DFT results

| Crystal | Space group | Theory | Result |
|---|---|---|---|
| gamma′-Fe3PtN | - | DFT (r2SCAN) | N(E_F) with SOC 0.65 per eV per atom; E_coh (SOC) 4.96 eV per atom |
| Cu2V3(P5TeO20)(PO4) | P1, no. 1 | r²SCAN+U | Cu 3d electron count per atom (filled states) 9.3; barycentre of the filled part of the Cu 3d band referenced to the valence band edge E_v -2.43 eV; V 3d electron count per atom (filled states) 3.0; barycentre of the filled part of the V 3d band referenced to the valence band edge E_v -3.18 eV; P 3p electron count per atom (filled states) 1.0; barycentre of the filled part of the P 3p band referenced to the valence band edge E_v -6.73 eV |
| TlAm2F8 | C2/m | DFT (r2SCAN) | calculated band gap 0.00 eV |
| meisserite (Na5UO2(HSO4)(SO4)3·H2O) | - | DFT (r2SCAN) | NN H–O separation 0.97 Å; NN S–O separation 1.45 Å; NN U–O separation 1.78 Å; NN Na–O separation 2.26 Å |